a collision-limit estimate on r2SCAN-D4//PBE0-D3(BJ) gives the gas-phase reaction Zr(NMe2)3(OiPr) → Zr(NMe2)3 + OiPr (remark: not checked against measurements) a log10 of an upper bound on the high-pressure rate constant in s⁻¹ (200 °C) of -32.4, a log10 of an upper bound on the high-pressure rate constant in s⁻¹ (300 °C) of -23.3 and a log10 of an upper bound on the high-pressure rate constant in s⁻¹ (400 °C) of -17.0.

DFT-HSE06 predicts that a vacancy of O next to a vacancy of O in Si2N2O in Cmc21 (in its lowest form at each charge) (remark: the supercell may bias an open shell's anisotropy; not checked against measurements) has a change in formation energy at a hydrostatic volume change of -1.5% (charge -1, Fermi level at the valence band top) of -185 meV, a change in formation energy at a hydrostatic volume change of +1.5% (charge -1, Fermi level at the valence band top) of 206 meV, a change in formation energy at -2% biaxial strain in the (001) plane (charge -1, Fermi level at the valence band top) of -733 meV, a change in formation energy at +2% biaxial strain in the (001) plane (charge -1, Fermi level at the valence band top) of 824 meV, a change in formation energy at -1% strain under uniaxial stress along [100] (charge -1, Fermi level at the valence band top) of -306 meV and a change in formation energy at +1% strain under uniaxial stress along [100] (charge -1, Fermi level at the valence band top) of 292 meV.

r2SCAN+rVV10 gives a Pca2_1 HfO$_2$ (110) slab in vacuum (8 cation layers) (polar axis c, at -3% biaxial strain, bare) (remark: this method missed its lab check; it may have no barrier to the lower form; only metastable) a change from the bulk in the spacing between cation layers 1 and 2 (counted from the surface, mean of both faces) of -15.2 %, a change from the bulk in the spacing between cation layers 2 and 3 (counted from the surface, mean of both faces) of 6.9 %, a change from the bulk in the spacing between cation layers 3 and 4 (counted from the surface, mean of both faces) of -4.5 % and a change from the bulk in the spacing between cation layers 4 and 5 (counted from the surface, mean of both faces) of 2.5 %.

r2SCAN+rVV10 gives a Pca2_1 ZrO$_2$ (001) slab in vacuum (6 cation layers) (polar axis c, with 1 × (OH⁻ added on the positive face and H⁺ added on the negative face) per 27 Å² cell) (remark: not checked against measurements; sensitive to the arrangement of H; the k-mesh can miss a band edge) an ionisation energy (polarization's positive face) of 6.42 eV, an ionisation energy (polarization's negative face) of 6.45 eV, an electron affinity (polarization's positive face) of 2.79 eV, an electron affinity (polarization's negative face) of 2.81 eV and a theoretical band gap (counting any surface states) of 3.63 eV.